Simulation summary

When BaIn<sub>2</sub>Sn<sub>2</sub> (space group I4/mmm) is calculated with DFT (r2SCAN), the states at the Fermi level is 0.31 per eV per atom.
When Ta<sub>4</sub>C<sub>3</sub> (space group R3m) is calculated with DFT (r2SCAN), the permittivity at 633 nm (ε1) is 0.82 and the permittivity at 633 nm (ε2) is 26.
We ran DFT (r2SCAN) on Ca<sub>6</sub>MgAg<sub>2</sub> (space group Immm) and found that its volume is 32.9 Å³ per atom.
When BaZn2GaP (space group I4mm) is calculated with DFT (r2SCAN), the absorption of a small sphere in water (400 to 700 nm) is 12 μm²/μm³ and the absorption of a small sphere in water (700 to 1350 nm) is 5.3 μm²/μm³.
We ran hybrid DFT (HSE06) on Na<sub>3</sub>Pu<sub>2</sub>Cl<sub>8</sub> (space group C2/m) and found that its calculated least direct gap is 0.54 eV.
We ran DFT (r2SCAN) on Tb<sub>3</sub>NS<sub>3</sub> (space group Pnma) and found that its mean Bader basin volume (Tb) is 16.1 Å³, its mean Bader basin volume (N) is 15.6 Å³ and its mean Bader basin volume (S) is 28.2 Å³.
We ran DFT (r2SCAN) on Ti<sub>3</sub>Cu<sub>4</sub>Ga<sub>4</sub> (space group Immm) and found that its states at the Fermi level per eV per atom of its element (Ti 3d) is 1.08, its states at the Fermi level per eV per atom of its element (Cu 3d) is 0.12, its states at the Fermi level per eV per atom of its element (Ga 4s) is 0.016 and its states at the Fermi level per eV per atom of its element (Ga 4p) is 0.19.
We ran r2SCAN+rVV10 on SrB<sub>2</sub>O(OH)<sub>6</sub>·2H<sub>2</sub>O (space group P-1) and found that its mean Bader charge (Sr) is 1.68 e, its mean Bader charge (H) is 0.63 e, its mean Bader charge (B) is 2.44 e and its mean Bader charge (O) is -1.42 e.